Calculated properties

According to DFT-PBEsol, TaAu$_3$Se$_2$Te$_2$ [Cmm2, No. 35] (remark: doubtful) has a direction-averaged optical dielectric constant of 9.649, a lattice thermal conductivity at 300 K, averaged over x, y and z of 1.594 W m⁻¹ K⁻¹, an average κ$_L$ at 300 K (isotopically pure) of 1.597 W m⁻¹ K⁻¹ and an orientationally averaged refractive index in the long-wavelength limit of 3.106.
According to DFT (LDA), rhombohedral ordered CdS₀.₂Se₀.₂Te₀.₆ [R3m, No. 160] (+1.6% uniaxial strain along [0001]) has a volume of 30.6 Å3/atom.